At the PBEsol level, Hg₂Ge₂PAs₃ (C2, monoclinic) (C2 ordering, 42% unlike pairs) shows an energy measured from that of the C2 ordering with an unlike-pair fraction of 50% of 3.775 meV per atom.